Relaxed structures from a DFT study of Sn on In's site next to a vacancy of In in InP (F-43m)

They can include metastable forms and reference structures, such as a clean host or a free molecule. Learned potentials proposed many of the starting structures, and made any amorphous part.

A periodic cell (In126P128Sn, charge -2), relaxed in DD-r2SCAN (10.3% exact exchange):
255
Lattice="-11.784 11.784 11.784 11.784 -11.784 11.784 11.784 11.784 -11.784" pbc="T T T"
P 10.312 10.307 -7.367
In 8.834 8.834 -5.895
In 14.723 8.835 -5.902
In 11.779 11.78 -5.89
In 8.831 14.732 -5.887
P 4.417 7.359 -4.419
P 10.311 7.362 -4.421
P 7.363 10.311 -4.42
P 13.256 10.308 -4.418
P 7.356 16.206 -4.423
In 11.783 2.947 -2.949
In 8.835 5.887 -2.947
In 14.73 5.891 -2.946
In 5.889 8.836 -2.945
In 11.782 8.835 -2.942
In 2.944 11.796 -2.945
In 8.835 11.783 -2.94
In 5.876 14.744 -2.939
P 13.258 1.473 -1.475
P 4.403 4.401 -1.471
P 10.311 4.417 -1.471
P 16.206 4.414 -1.475
P 7.36 7.359 -1.471
P 13.257 7.362 -1.47
P 4.418 10.314 -1.474
P 10.309 10.308 -1.468
P 7.36 13.26 -1.475
P 4.4 16.218 -1.487
In 2.858 20.518 -0.131
In 11.782 0.001 0.001
In 17.685 -0.001 0
In 2.929 2.922 0.004
In 8.833 2.94 0
In 20.609 2.938 -0.025
In 14.726 2.95 0.005
In 5.883 5.88 0.001
In 11.78 5.893 0.012
In 17.673 5.89 0.005
In 2.947 8.84 0.001
In 8.838 8.83 0.012
In 0.003 11.796 -0.003
In 5.896 11.783 0.007
In 2.948 14.745 -0.001
In 8.834 14.728 0.007
In 5.865 17.677 -0.002
P 1.455 22.103 1.423
P 13.258 -1.475 1.474
P -1.455 1.463 1.464
P 4.422 1.467 1.468
P 10.314 1.477 1.477
P 16.203 1.471 1.472
P 1.475 4.424 1.47
P 7.366 4.419 1.474
P 13.259 4.422 1.48
P 19.156 4.409 1.474
P -1.475 7.367 1.474
P 4.422 7.369 1.474
P 10.312 7.365 1.484
P 16.2 7.358 1.481
P 1.474 10.315 1.475
P 7.369 10.312 1.478
P 13.255 10.306 1.483
P 4.419 13.257 1.472
P 10.306 13.253 1.477
P 1.46 16.211 1.458
P 7.357 16.207 1.472
P 4.391 19.171 1.455
In 11.783 -2.95 2.948
In 2.929 0.004 2.922
In 8.833 0 2.941
In 20.609 -0.025 2.939
In 5.892 2.944 2.944
In 2.953 5.895 2.948
In 0.001 8.842 2.947
In 0.005 14.738 2.932
In 2.944 17.67 2.921
In -0.027 20.612 2.911
In 14.726 0.005 2.95
In 0.02 2.951 2.952
In 11.776 2.963 2.964
In 17.665 2.951 2.951
In 8.838 5.89 2.967
In 14.706 5.912 2.978
In 5.908 8.832 2.959
In 11.784 8.836 2.985
In 2.957 11.783 2.954
In 8.861 11.76 2.975
In 5.897 14.723 2.951
P 4.403 -1.472 4.401
P 10.311 -1.472 4.418
P 16.206 -1.476 4.415
P 1.475 1.469 4.424
P 7.366 1.473 4.419
P 13.259 1.48 4.422
P 19.156 1.473 4.41
P -1.474 4.414 4.414
P 4.422 4.42 4.42
P 10.324 4.439 4.439
P 16.199 4.422 4.422
P 1.475 7.367 4.421
P 7.379 7.377 4.432
P -1.477 10.311 4.42
P 4.432 10.313 4.429
P 1.471 13.257 4.417
P 7.369 13.251 4.421
P -1.476 16.205 4.412
P 4.416 16.204 4.414
P 1.47 19.159 4.396
P 13.25 7.367 4.453
P 10.314 10.304 4.451
In 8.835 -2.947 5.887
In 14.73 -2.946 5.891
In 5.883 0.001 5.88
In 11.78 0.011 5.893
In 17.673 0.005 5.89
In 2.953 2.948 5.895
In 8.838 2.966 5.891
In 14.706 2.978 5.913
In 0 5.892 5.892
In 5.915 5.892 5.892
In 17.642 5.913 5.913
In -2.959 8.841 5.893
In 2.961 8.836 5.898
In 0.001 11.784 5.891
In 5.932 11.762 5.919
In -2.948 14.732 5.886
In 2.952 14.725 5.89
In 8.856 14.701 5.906
In 0.002 17.681 5.875
In 5.893 17.67 5.888
In 11.701 5.991 5.991
In 8.935 8.745 5.977
In 14.636 8.917 5.979
In 11.877 11.684 5.968
P 4.417 -4.419 7.359
P 10.311 -4.421 7.362
P 7.36 -1.472 7.359
P 13.257 -1.47 7.363
P -1.475 1.473 7.367
P 4.422 1.473 7.369
P 10.312 1.483 7.365
P 16.2 1.48 7.358
P 1.475 4.421 7.367
P 7.379 4.432 7.377
P 13.25 4.453 7.368
P -1.478 7.363 7.364
P 4.435 7.368 7.369
P 16.164 7.367 7.368
P -4.432 10.309 7.366
P 1.475 10.31 7.365
P 7.415 10.301 7.376
P 10.32 13.217 7.355
P -1.476 13.256 7.364
P 4.426 13.25 7.361
P -4.426 16.197 7.368
P 1.473 16.205 7.357
P 7.369 16.196 7.36
P 10.477 7.54 7.541
P 13.074 10.128 7.528
In 8.935 5.976 8.746
In 8.834 -5.896 8.834
In 14.723 -5.903 8.835
In 5.889 -2.945 8.836
In 11.782 -2.942 8.835
In 2.947 0 8.84
In 8.838 0.011 8.83
In 0.001 2.947 8.843
In 5.908 2.959 8.832
In 11.784 2.985 8.836
In -2.959 5.893 8.841
In 2.961 5.897 8.836
In -5.931 8.83 8.831
In -0.001 8.836 8.837
In 5.935 8.84 8.84
In -2.956 11.778 8.833
In 2.955 11.781 8.84
In -5.907 14.71 8.832
In 5.901 14.719 8.838
In 14.636 5.978 8.917
In 8.925 11.717 8.904
P 13.074 7.528 10.128
P 10.501 10.184 10.184
P 10.312 -7.368 10.308
P 7.363 -4.421 10.311
P 13.256 -4.419 10.309
P 4.418 -1.475 10.314
P 10.309 -1.469 10.309
P 1.474 1.474 10.315
P 7.369 1.478 10.313
P 13.255 1.483 10.307
P -1.477 4.419 10.312
P 4.432 4.428 10.314
P 10.314 4.451 10.304
P -4.432 7.366 10.309
P 1.475 7.365 10.31
P 7.415 7.376 10.302
P -7.397 10.304 10.304
P -1.476 10.31 10.31
P 4.428 10.307 10.307
P 7.376 13.237 10.296
P -4.424 13.251 10.313
In 11.877 5.968 11.684
In 8.925 8.904 11.717
Sn 11.707 11.721 11.722
In 11.779 -5.89 11.781
In 2.944 -2.946 11.796
In 8.835 -2.94 11.783
In 0.003 -0.004 11.796
In 5.896 0.006 11.783
In 2.957 2.953 11.783
In 8.861 2.974 11.76
In 0.001 5.891 11.784
In 5.932 5.919 11.762
In -2.956 8.832 11.779
In 2.955 8.84 11.782
In -5.916 11.758 11.758
P 10.32 7.355 13.218
P 7.376 10.295 13.237
P 7.36 -1.476 13.261
P 4.419 1.472 13.258
P 10.306 1.477 13.254
P 1.471 4.416 13.258
P 7.369 4.42 13.251
P -1.476 7.364 13.257
P 4.426 7.361 13.25
P -4.424 10.312 13.251
In 8.831 -5.887 14.733
In 5.876 -2.94 14.744
In 2.948 -0.001 14.745
In 8.834 0.006 14.728
In 0.005 2.931 14.739
In 5.897 2.95 14.723
In -2.948 5.886 14.732
In 2.952 5.889 14.725
In 8.856 5.905 14.701
In -5.907 8.832 14.711
In 5.901 8.838 14.719
P 7.356 -4.423 16.207
P 4.4 -1.488 16.218
P 1.46 1.457 16.212
P 7.357 1.471 16.208
P -1.476 4.412 16.205
P 4.416 4.414 16.205
P -4.426 7.368 16.197
P 1.473 7.357 16.206
P 7.369 7.359 16.196
In 5.865 -0.002 17.678
In 2.944 2.921 17.671
In 0.002 5.875 17.681
In 5.893 5.888 17.67
P 4.391 1.455 19.172
P 1.47 4.396 19.159
In 2.858 -0.131 20.518
In -0.027 2.91 20.613
P 1.455 1.423 22.104

A periodic cell (In126P128Sn, charge -1, net moment 1 μB), relaxed in r2SCAN:
255
Lattice="-11.8135 11.8135 11.8135 11.8135 -11.8135 11.8135 11.8135 11.8135 -11.8135" pbc="T T T"
P 13.288 10.335 -10.325
In 11.814 8.861 -8.829
In 8.88 11.811 -8.832
P 7.4 7.397 -7.36
P 7.382 13.291 -7.378
P 13.312 7.417 -7.346
P 10.37 10.359 -7.346
In 5.915 5.912 -5.898
In 11.857 5.923 -5.868
In 17.699 5.918 -5.889
In 8.876 8.904 -5.868
In 5.913 11.813 -5.892
In 8.871 14.747 -5.889
P 7.391 4.439 -4.418
P 13.317 4.433 -4.404
P 19.194 4.431 -4.433
P 10.302 7.349 -4.438
P 4.429 7.384 -4.427
P 16.211 7.372 -4.42
P 7.386 10.364 -4.404
P 10.325 13.258 -4.42
P 7.383 16.241 -4.433
P 13.165 10.212 -4.251
In 11.808 2.971 -2.953
In 2.954 5.903 -2.954
In 5.923 8.855 -2.953
In 2.953 17.721 -2.952
In 5.908 2.955 -2.95
In 17.713 2.959 -2.949
In 8.867 5.914 -2.901
In 14.693 5.979 -2.852
In 8.931 11.74 -2.852
In 2.959 11.813 -2.949
In 5.912 14.761 -2.95
P 13.084 7.523 -1.688
P 10.475 10.131 -1.688
P 1.473 1.476 -1.475
P 7.384 1.477 -1.473
P 13.289 1.483 -1.476
P 19.197 1.476 -1.477
P 4.43 4.431 -1.473
P 16.237 4.433 -1.484
P 1.477 7.382 -1.476
P 7.386 7.4 -1.45
P 4.436 10.336 -1.476
P 1.479 13.294 -1.473
P 7.385 13.284 -1.484
P 4.429 16.244 -1.477
P 1.475 19.198 -1.474
P 10.353 4.434 -1.45
In 11.896 5.99 -0.076
In 14.617 8.764 -0.114
In 8.943 8.944 -0.076
In 11.716 11.665 -0.114
In 0.001 -0.003 0.008
In 5.907 0 0.001
In 11.814 0.007 -0.001
In 17.727 0.001 0.01
In 2.952 2.954 0.001
In 8.868 2.961 0.001
In 14.768 2.966 0.004
In 20.67 2.953 0.004
In -0.002 5.907 0.001
In 5.913 5.916 0.001
In 17.699 5.905 0
In 2.959 8.861 -0.001
In 0.002 11.817 0.003
In 5.919 11.815 0.004
In 8.857 14.746 0
In 2.954 14.774 0.01
In 0.001 17.724 0.01
In 5.906 17.717 0.004
P 10.337 7.384 1.439
P 16.207 7.41 1.427
P 13.276 10.323 1.434
P 10.363 13.255 1.427
P 7.381 -1.48 1.48
P 13.289 -1.476 1.478
P 19.208 -1.473 1.492
P -1.478 1.477 1.481
P 4.428 1.475 1.478
P 10.334 1.475 1.483
P 16.243 1.477 1.478
P 1.473 4.429 1.48
P 7.383 4.43 1.479
P 13.279 4.442 1.462
P 4.427 7.381 1.483
P 1.477 10.337 1.478
P 7.395 10.326 1.462
P -1.475 13.295 1.485
P 4.429 13.291 1.478
P 1.48 16.255 1.492
P -1.472 19.202 1.489
In 5.908 2.955 2.949
In 11.818 2.967 2.942
In 8.878 5.926 2.925
In 14.765 5.913 2.926
In 5.92 8.865 2.942
In 11.804 8.851 2.919
In 8.866 11.813 2.926
In 5.903 -2.955 2.962
In 17.729 -2.95 2.968
In 2.955 0.002 2.963
In 8.857 -0.001 2.958
In 14.769 0.002 2.956
In -0.002 2.95 2.962
In 17.721 2.953 2.956
In 2.952 5.905 2.958
In -0.003 8.86 2.951
In 2.955 11.816 2.956
In 0.003 14.776 2.968
In 5.905 14.769 2.956
In -2.946 17.729 2.973
In 2.951 17.741 2.981
P 7.38 -4.436 4.435
P 4.421 -1.486 4.437
P 10.337 -1.479 4.432
P 16.244 -1.474 4.436
P 1.467 1.468 4.437
P 7.377 1.479 4.439
P 13.287 1.481 4.427
P -1.483 4.427 4.435
P 4.431 4.424 4.439
P 10.333 4.435 4.423
P 16.24 4.439 4.421
P 1.474 7.384 4.432
P 7.388 7.38 4.423
P 13.288 7.386 4.416
P -1.485 10.337 4.425
P 4.434 10.335 4.427
P 10.338 10.335 4.416
P -4.429 13.295 4.434
P 1.479 13.291 4.436
P 7.391 13.287 4.421
P 4.43 16.243 4.435
P -1.464 16.261 4.454
In 8.859 -2.958 5.906
In 14.768 -2.958 5.905
In 5.906 -0.022 5.897
In 11.818 0.001 5.905
In 2.931 2.953 5.897
In 8.866 2.958 5.903
In 14.767 2.96 5.901
In -0.006 5.907 5.906
In 5.911 5.913 5.903
In 11.816 5.911 5.895
In 17.72 5.904 5.903
In -2.964 8.858 5.9
In 2.954 8.865 5.905
In 8.863 8.863 5.895
In 14.761 8.856 5.897
In -0.006 11.816 5.905
In 5.912 11.814 5.901
In 11.809 11.808 5.897
In -2.949 14.776 5.915
In 2.952 14.774 5.921
In 8.857 14.767 5.903
In 2.914 -2.871 5.998
In 0.082 -0.038 5.998
P 10.336 -4.436 7.383
P 7.385 -1.478 7.387
P 13.292 -1.477 7.384
P 4.419 1.466 7.4
P 10.339 1.479 7.383
P 16.238 1.483 7.382
P 1.474 4.432 7.387
P 7.377 4.425 7.384
P 13.288 4.434 7.381
P -1.483 7.384 7.383
P 4.432 7.386 7.383
P 10.335 7.382 7.379
P -4.436 10.336 7.381
P 1.476 10.339 7.384
P 7.387 10.335 7.381
P 13.288 10.336 7.38
P -7.384 13.29 7.383
P -1.477 13.29 7.386
P 4.436 13.285 7.382
In 5.881 -2.963 8.833
Sn 2.892 -0.061 8.783
In -0.01 2.928 8.833
In 11.808 -8.861 8.86
In 8.846 -5.902 8.862
In 11.815 -2.956 8.858
In 8.865 -0.001 8.858
In 5.912 2.959 8.882
In 11.817 2.956 8.861
In -2.949 5.893 8.862
In 2.952 5.912 8.858
In 8.86 5.907 8.86
In -5.908 8.855 8.86
In -0.003 8.862 8.858
In 5.909 8.865 8.861
In 11.811 8.859 8.859
In -2.957 11.815 8.859
In 2.952 11.82 8.865
In 8.86 11.814 8.861
P 10.33 -7.38 10.337
P 7.364 -4.42 10.336
P 4.379 -1.472 10.314
P 10.338 -1.476 10.339
P 1.481 1.426 10.314
P 7.387 1.475 10.342
P -1.467 4.411 10.336
P 4.427 4.434 10.342
P 10.338 4.432 10.34
P -4.427 7.378 10.337
P 1.477 7.385 10.339
P 7.385 7.385 10.34
P -7.385 10.334 10.338
P -1.479 10.338 10.338
P 4.433 10.339 10.341
P 10.337 10.336 10.34
In 8.852 -2.954 11.808
In 5.882 0.004 11.797
In 2.957 2.929 11.797
In 8.863 2.958 11.822
In -0.001 5.899 11.808
In 5.911 5.91 11.822
In -8.863 8.862 11.822
In -2.954 8.859 11.815
In 2.956 8.863 11.817
In 8.863 8.862 11.824
P 7.379 -7.379 13.289
P 10.33 -4.429 13.289
P 7.364 -1.474 13.274
P 4.424 1.471 13.293
P -4.427 4.426 13.289
P 1.479 4.411 13.274
P 7.388 4.435 13.302
P -7.384 7.383 13.294
P -1.476 7.378 13.289
P 4.434 7.385 13.299
In 5.876 -2.96 14.74
In 2.925 -0.028 14.736
In -0.007 2.923 14.74
In 8.855 -5.909 14.769
In 8.847 -0.001 14.759
In 5.904 2.952 14.769
In -2.957 5.902 14.769
In 2.952 5.894 14.759
In -0.001 8.858 14.765
P 7.368 -4.424 16.229
P 4.42 -1.475 16.232
P 1.478 1.468 16.232
P -1.471 4.416 16.229
P 4.434 4.432 16.247
P 1.476 7.376 16.238
In 5.899 -0.003 17.714
In 2.95 2.946 17.714
In -0.003 5.897 17.713
P 4.428 -4.43 19.194
P -1.477 1.475 19.194
P 1.475 4.425 19.195
In 2.951 -0.002 20.674

A periodic cell (In126P128Sn, charge -2), relaxed in r2SCAN:
255
Lattice="-11.8135 11.8135 11.8135 11.8135 -11.8135 11.8135 11.8135 11.8135 -11.8135" pbc="T T T"
P 10.338 10.333 -7.386
In 8.856 8.856 -5.91
In 14.76 8.857 -5.917
In 11.808 11.81 -5.904
In 8.853 14.769 -5.902
P 4.428 7.377 -4.43
P 10.337 7.38 -4.432
P 16.242 7.383 -4.436
P 7.382 10.337 -4.431
P 13.289 10.334 -4.429
P 7.374 16.247 -4.434
In 11.813 2.955 -2.957
In 8.857 5.901 -2.954
In 14.767 5.905 -2.953
In 5.904 8.858 -2.952
In 2.951 11.825 -2.953
In 11.811 8.857 -2.949
In 8.857 11.812 -2.947
In 5.891 14.781 -2.946
P 13.291 1.477 -1.478
P 4.414 4.412 -1.475
P 10.336 4.428 -1.475
P 16.247 4.425 -1.479
P 7.378 7.377 -1.475
P 13.291 7.381 -1.473
P 4.43 10.34 -1.478
P 10.335 10.334 -1.472
P 7.378 13.294 -1.479
P 4.41 16.26 -1.491
In 2.864 20.568 -0.133
In 11.811 0.001 0.001
In 17.729 -0.001 0
In 2.936 2.928 0.004
In 8.855 2.947 0
In 20.66 2.946 -0.025
In 14.763 2.958 0.006
In 5.897 5.894 0.001
In 11.809 5.908 0.012
In 17.717 5.905 0.005
In 2.954 8.862 0.001
In 8.86 8.852 0.012
In 0.003 11.825 -0.003
In 5.911 11.812 0.007
In 2.956 14.782 -0.001
In 8.856 14.764 0.007
In 5.88 17.721 -0.001
P 1.459 22.156 1.427
P 13.291 -1.479 1.477
P -1.46 1.467 1.467
P 4.433 1.47 1.471
P 10.34 1.481 1.481
P 16.243 1.475 1.475
P 1.478 4.434 1.473
P 7.384 4.43 1.478
P 13.292 4.434 1.484
P 19.203 4.421 1.477
P -1.479 7.385 1.477
P 4.433 7.387 1.478
P 10.338 7.383 1.488
P 16.241 7.377 1.485
P 1.478 10.341 1.478
P 7.388 10.338 1.482
P 13.288 10.332 1.487
P 4.43 13.29 1.476
P 10.332 13.286 1.482
P 7.375 16.248 1.475
P 1.463 16.253 1.46
P 4.401 19.219 1.458
In 2.936 0.004 2.929
In 8.855 0 2.948
In 20.66 -0.025 2.946
In 0.006 14.776 2.939
In 2.952 17.714 2.928
In -0.028 20.664 2.918
In 11.813 -2.957 2.955
In 14.763 0.005 2.958
In 0.019 2.958 2.959
In 5.907 2.951 2.951
In 11.805 2.971 2.972
In 17.709 2.958 2.959
In 2.96 5.909 2.956
In 8.86 5.905 2.974
In 14.742 5.928 2.986
In 0.001 8.864 2.955
In 5.923 8.854 2.967
In 11.813 8.858 2.993
In 2.964 11.812 2.961
In 8.884 11.789 2.983
In 5.912 14.759 2.959
P 4.414 -1.475 4.412
P 10.336 -1.476 4.429
P 16.247 -1.479 4.426
P 1.478 1.473 4.435
P 7.384 1.477 4.43
P 13.292 1.484 4.434
P 19.203 1.477 4.421
P -1.479 4.425 4.425
P 4.433 4.431 4.431
P 16.239 4.433 4.434
P 1.479 7.385 4.432
P 7.399 7.396 4.445
P -1.481 10.337 4.431
P 4.444 10.339 4.44
P 1.475 13.291 4.427
P 7.388 13.283 4.432
P -1.479 16.245 4.422
P 4.428 16.245 4.425
P 1.474 19.207 4.407
P 10.351 4.452 4.452
P 13.283 7.386 4.466
P 10.341 10.329 4.464
In 8.857 -2.955 5.902
In 14.767 -2.953 5.906
In 5.897 0.001 5.895
In 11.809 0.011 5.908
In 17.717 0.005 5.905
In 2.96 2.955 5.91
In 8.86 2.974 5.905
In 14.742 2.986 5.928
In 0 5.907 5.907
In 5.93 5.906 5.907
In 17.686 5.928 5.929
In -2.966 8.863 5.908
In 2.968 8.858 5.913
In 0.001 11.813 5.906
In 5.947 11.791 5.935
In 8.878 14.737 5.921
In -2.955 14.769 5.9
In 2.96 14.762 5.905
In 0.002 17.725 5.89
In 5.908 17.714 5.903
In 11.73 6.007 6.007
In 8.958 8.767 5.993
In 14.672 8.94 5.995
In 11.908 11.711 5.985
P 10.337 -4.432 7.381
P 7.378 -1.475 7.378
P 13.291 -1.473 7.381
P -1.479 1.477 7.386
P 4.433 1.477 7.387
P 10.338 1.487 7.384
P 16.241 1.484 7.377
P 1.479 4.432 7.386
P 7.399 4.444 7.396
P 13.283 4.465 7.387
P -1.482 7.382 7.382
P 4.447 7.387 7.387
P 16.203 7.386 7.387
P -4.444 10.334 7.384
P 1.479 10.336 7.383
P 7.434 10.326 7.395
P 10.346 13.249 7.373
P -1.48 13.289 7.382
P 4.438 13.283 7.38
P -4.437 16.237 7.387
P 1.477 16.246 7.376
P 7.387 16.236 7.378
P 10.508 7.565 7.565
P 13.101 10.147 7.552
In 8.958 5.992 8.767
In 8.856 -5.91 8.856
In 14.76 -5.918 8.857
In 5.904 -2.952 8.858
In 11.811 -2.949 8.857
In 2.954 0.001 8.862
In 8.86 0.012 8.852
In 0.001 2.954 8.865
In 5.923 2.967 8.854
In 11.813 2.993 8.858
In -2.966 5.908 8.863
In 2.968 5.912 8.859
In 14.672 5.995 8.94
In -5.946 8.852 8.853
In -0.001 8.858 8.859
In 5.95 8.862 8.862
In 8.948 11.744 8.927
In -2.963 11.808 8.854
In 2.962 11.811 8.863
In -5.922 14.747 8.854
In 5.916 14.755 8.861
P 13.101 7.552 10.148
P 10.533 10.202 10.202
P 10.338 -7.386 10.334
P 7.382 -4.431 10.337
P 13.289 -4.43 10.335
P 4.43 -1.478 10.34
P 10.335 -1.472 10.334
P 1.478 1.478 10.341
P 7.388 1.482 10.338
P 13.288 1.487 10.333
P -1.481 4.43 10.338
P 4.444 4.44 10.339
P 10.341 4.463 10.33
P -4.444 7.384 10.335
P 1.479 7.383 10.336
P 7.434 7.394 10.327
P -7.416 10.329 10.33
P -1.48 10.336 10.336
P 4.44 10.333 10.333
P -4.436 13.284 10.338
P 7.395 13.269 10.321
In 11.908 5.985 11.712
In 8.948 8.927 11.745
Sn 11.736 11.749 11.749
In 11.808 -5.905 11.81
In 2.951 -2.953 11.826
In 8.857 -2.947 11.813
In 0.003 -0.004 11.826
In 5.911 0.006 11.813
In 2.964 2.961 11.813
In 8.884 2.982 11.789
In 0.001 5.905 11.814
In 5.947 5.934 11.791
In -2.963 8.854 11.808
In 2.962 8.862 11.811
In -5.931 11.787 11.787
P 10.346 7.373 13.249
P 7.378 -1.479 13.294
P 4.43 1.476 13.291
P 10.332 1.481 13.286
P 1.475 4.427 13.291
P 7.388 4.432 13.284
P -1.48 7.382 13.29
P 4.438 7.379 13.283
P -4.436 10.338 13.284
P 7.395 10.321 13.269
In 8.878 5.92 14.737
In -5.922 8.853 14.747
In 8.853 -5.902 14.77
In 5.891 -2.947 14.782
In 2.956 -0.001 14.782
In 8.856 0.007 14.765
In 0.006 2.938 14.776
In 5.912 2.958 14.76
In -2.955 5.9 14.769
In 2.96 5.904 14.762
In 5.916 8.86 14.756
P 7.374 -4.434 16.248
P 7.375 1.475 16.248
P -1.479 4.422 16.246
P 4.428 4.425 16.245
P -4.437 7.386 16.237
P 1.477 7.376 16.246
P 7.387 7.378 16.236
P 4.41 -1.491 16.26
P 1.463 1.46 16.254
In 5.88 -0.002 17.722
In 2.952 2.928 17.715
In 0.002 5.89 17.726
In 5.908 5.903 17.714
P 4.401 1.457 19.22
P 1.474 4.406 19.207
In 2.864 -0.133 20.569
In -0.028 2.917 20.664
P 1.459 1.426 22.157
